First-principles data

Zn2SnGeO6 (R3), neutral tin-on-zinc antisite defect (site 2 of 2), 40 atoms/cell | DFT-PBE | average outward relaxation of the first-neighbor shell around the defect 0.199 Å | maximum host-atom displacement 0.207 Å
Ti3MoN2 (Imm2), neutral molybdenum-on-titanium antisite defect (site 3 of 3), 30-atom simulation cell, -3% equibiaxial strain parallel to (001), a {001} plane of the underlying tetragonal lattice | DFT-PBE | average outward relaxation of the first-neighbor shell around the defect 0.042 Å | maximum host-atom displacement 0.111 Å
RuIr (P4/mmm), neutral Ir-on-Ru antisite, 32-atom cell | DFT-PBEsol | average outward relaxation of the first-neighbor shell around the defect 0.009 Å | maximum host-atom displacement 0.010 Å
Ti5Al2C3 MAX phase, neutral titanium vacancy (site 1 of 3), 40 atoms/cell | DFT-PBEsol | average outward relaxation of the first-neighbor shell around the defect 0.078 Å | maximum host-atom displacement 0.079 Å
InSb (P3m1), neutral indium vacancy, 36 atoms/cell | DFT-PBE | average outward relaxation of the first-neighbor shell around the defect -0.350 Å | maximum host-atom displacement 0.456 Å
In2GeSiO7 (Cm), neutral oxygen vacancy (site 5 of 5), 33 atoms/cell | DFT-PBEsol | average outward relaxation of the first-neighbor shell around the defect -0.147 Å | maximum host-atom displacement 0.200 Å
TaWSe4 (P-6m2), neutral selenium vacancy (next to 3 Ta), 24 atoms/cell | PBE+D3(BJ) | average outward relaxation of the first-neighbor shell around the defect -0.108 Å | maximum host-atom displacement 0.137 Å
rock-salt SrO (Fm-3m), neutral O vacancy, 32-atom cell | DFT-PBE | average outward relaxation of the first-neighbor shell around the defect 0.065 Å | maximum host-atom displacement 0.065 Å